Cu₂Cd₃O₅ (copper cadmium oxide) (space group P2₁/c) was studied in r²SCAN+U, where its maximum atomic magnetic moment μ_max equals 0.65 Bohr magnetons, its J_s equals 0.00 T, its abs(P(E_F)) equals 0.00 % and its lowest energy among non-FM spin configurations, referenced to FM equals -31 meV per magnetic atom.
Within r²SCAN+U, TiVO₄ (titanium vanadium oxide) (space group C2/m) is found to have a maximum atomic magnetic moment μ_max of 0.79 Bohr magnetons, a J_s of 0.00 T and a lowest energy among non-FM spin configurations, referenced to FM of -1 meV per magnetic atom.
intermetallic Fe₂PdPt (space group P4/mmm) was studied in r²SCAN, where its maximum atomic magnetic moment μ_max equals 3.28 Bohr magnetons, its J_s equals 1.49 T and its abs(P(E_F)) equals 58 %.
Within r²SCAN+rVV10, SnC (tin carbide) (space group P3̄m1) (remark: the magnetic order is undecided) is found to have a maximum atomic magnetic moment μ_max of 0.20 Bohr magnetons, a J_s of 0.01 T and an abs(P(E_F)) of 7 %.
Within r²SCAN+rVV10, ZrRuF8 (space group P2/m) is found to have a maximum atomic magnetic moment μ_max of 1.05 Bohr magnetons, a J_s of 0.00 T and a lowest energy among non-FM spin configurations, referenced to FM of -1 meV per magnetic atom.
Within r²SCAN, CaNb₃O₈ (calcium niobium oxide) (space group Cm) (remark: the magnetic order is undecided) is found to have a maximum atomic magnetic moment μ_max of 0.28 Bohr magnetons, a J_s of 0.07 T and an abs(P(E_F)) of 17 %.
Within r²SCAN+U, CoHf2O5 (space group Cmc21) is found to have a maximum atomic magnetic moment μ_max of 2.56 Bohr magnetons, a J_s of 0.00 T and a lowest energy among non-FM spin configurations, referenced to FM of -17 meV per magnetic atom.
CuSc₂O₄ (copper scandium oxide) (space group I4₁/amd) was studied in r²SCAN (remark: the magnetic order is undecided), where its maximum atomic magnetic moment μ_max equals 0.70 Bohr magnetons, its J_s equals 0.00 T and its lowest energy among non-FM spin configurations, referenced to FM equals 0.0 meV per magnetic atom.
Cu₂FeGa₃O₈ (copper iron gallium oxide) (space group C2/m) was studied in r²SCAN+U, where its maximum atomic magnetic moment μ_max equals 4.01 Bohr magnetons, its J_s equals 0.00 T and its lowest energy among non-FM spin configurations, referenced to FM equals -6.6 meV per magnetic atom.
Ti₃S₄F (space group P6₃/mmc) was studied in r²SCAN+rVV10 (remark: the magnetic order is undecided), where its maximum atomic magnetic moment μ_max equals 1.15 Bohr magnetons, its J_s equals 0.00 T, its abs(P(E_F)) equals 0.00 % and its lowest energy among non-FM spin configurations, referenced to FM equals -2 meV per magnetic atom.
Within r²SCAN, Ba₃Y₂P₄ (barium yttrium phosphide) (space group R3̄) (remark: the magnetic order is undecided) is found to have a maximum atomic magnetic moment μ_max of 0.03 Bohr magnetons, a J_s of 0.01 T and an abs(P(E_F)) of 29 %.
Within r²SCAN, intermetallic Li₂Co₂Rh₂Ga₅ (space group R3̄m) is found to have a maximum atomic magnetic moment μ_max of 0.94 Bohr magnetons, a J_s of 0.00 T, an abs(P(E_F)) of 0.00 % and a lowest energy among non-FM spin configurations, referenced to FM of -16 meV per magnetic atom.
Within r²SCAN, Ca₄NiIr₃O₁₄ (calcium nickel iridium oxide) (space group R3̄m) is found to have a maximum atomic magnetic moment μ_max of 0.64 Bohr magnetons, a J_s of 0.22 T and an abs(P(E_F)) of 14 %.
TiNi₂Si₂Bi (space group P4mm) was studied in r²SCAN (remark: the magnetic order is undecided), where its maximum atomic magnetic moment μ_max equals 0.30 Bohr magnetons, its J_s equals 0.02 T, its abs(P(E_F)) equals 6 % and its lowest energy among non-FM spin configurations, referenced to FM equals -2 meV per magnetic atom.
Within r²SCAN, Cr₂ZnGe (chromium zinc germanide) (space group P4/mmm) is found to have a maximum atomic magnetic moment μ_max of 3.41 Bohr magnetons, a J_s of 0.00 T, an abs(P(E_F)) of 0.00 % and a lowest energy among non-FM spin configurations, referenced to FM of -260 meV per magnetic atom.
CeCoB₄ (cerium cobalt boride) (space group Cmmm) was studied in r²SCAN, where its maximum atomic magnetic moment μ_max equals 1.21 Bohr magnetons, its J_s equals 0.00 T, its abs(P(E_F)) equals 0.00 % and its lowest energy among non-FM spin configurations, referenced to FM equals -55 meV per magnetic atom.